Crystal  Space group  System  Theory  Remark  Formation energy [eV]
tetragonal ZrPd5As  P4/mmm, No. 123  neutral antisite As on the Pd sublattice (11-fold site), supercell size: 28 atoms, reference: pure elements  optB88-vdW  doubtful: it includes the strain energy of another functional's geometry  1.86
Pt3S2Se2Te2  P3m1  neutral Se vacancy (site 2 of 2), 36-atom cell, from the pure elements  MACE-MPA-0 (machine-learned potential)  doubtful: it includes the strain energy of another functional's geometry  1.60
Hf2Ti2VN5  R-3m  neutral Ti vacancy, 40-atom cell, from the pure elements  GGA-PBEsol  doubtful  3.24
hexagonal RbScSe2O6  P63mc, No. 186  neutral vacancy on the O sublattice (3-fold site), supercell size: 40 atoms, reference: pure elements  LDA  doubtful: it includes the strain energy of another functional's geometry  3.23
rhombohedral ScV2AlO6  R3, No. 146  neutral vacancy on the vanadium sublattice (site 2 of 2), supercell size: 40 atoms, reference: pure elements  GGA-PBEsol  -  2.14
triclinic Pt4SSe5Te2  P1, No. 1  neutral Se self-interstitial, supercell size: 24 atoms, reference: pure elements  rVV10  -  2.01
orthorhombic Ti3SnC  Cmcm, No. 63  neutral antisite Sn on the C sublattice, supercell size: 30 atoms, reference: pure elements  OFR2  doubtful: it includes the strain energy of another functional's geometry  6.33
triclinic molybdenum nitride trichloride  P-1, No. 2  neutral vacancy on the Cl sublattice (site 4 of 6), supercell size: 40 atoms, reference: pure elements  r²SCAN  doubtful: it includes the strain energy of another functional's geometry  1.70
rhombohedral Sc4PdZnAl2  R-3m, No. 166  neutral vacancy on the Zn sublattice, supercell size: 32 atoms, reference: pure elements  r²SCAN  -  1.80
tetragonal RhAg8  I4/mmm, No. 139  neutral vacancy on the Ag sublattice (next to 10 Ag and 2 Rh), Rh-rich case, periodic cell with 27 atoms  r2SCAN+D3(BJ)-ATM  doubtful: it includes the strain energy of another functional's geometry  1.41
monoclinic Al2Si2O7  P21/c, No. 14  neutral vacancy on the O sublattice (site 3 of 4), supercell size: 44 atoms, reference: pure elements  LDA  doubtful: it includes the strain energy of another functional's geometry  5.71
rhombohedral Ba2PbB6O12  R-3, No. 148  neutral antisite Pb on the Ba sublattice, supercell size: 42 atoms, reference: pure elements  r²SCAN  -  4.76
hexagonal TiNbGaC  P-6m2, No. 187  neutral antisite Ti on the Nb sublattice, supercell size: 32 atoms, reference: pure elements  optB88-vdW  doubtful: it includes the strain energy of another functional's geometry  -0.50
tetragonal V2PdCu  P4/mmm, No. 123  neutral vacancy on the vanadium sublattice, supercell size: 32 atoms, reference: pure elements  HSE  doubtful: it includes the strain energy of another functional's geometry  1.84
Ti2ZrMoSe8  -  neutral vacancy on the Ti sublattice in a sheet, supercell size: 24 atoms, reference: pure elements  r²SCAN  -  5.55
orthorhombic TiCo6Al5  Cmmm, No. 65  neutral antisite Al on the Co sublattice (next to 7 Al and 1 Ti), supercell size: 36 atoms, reference: pure elements  vdW-DF2  doubtful: it includes the strain energy of another functional's geometry  1.99